Simulation summary

## 0.5 ML O(3-fold hollow)/Mo(110)-(2×1), surface Mo atom (bonded to O and 10 Mo, and to Cl of the adsorbate; 1.1 Å below the adsorbate-free surface's top heavy atom; one of 2 alike) beside adsorbed atomic Cl, surface concentration Γ = 0.89 nm⁻²
r²SCAN on r²SCAN+rVV10 geometries results
Q<sub>Bader</sub> of Mo (ground state): 0.48 e
Bader charge of Mo with the core hole (hole charge included): 0.04 e
spread of the Mo 3d5/2 initial-state shifts across like atoms (highest minus lowest): 0.10 eV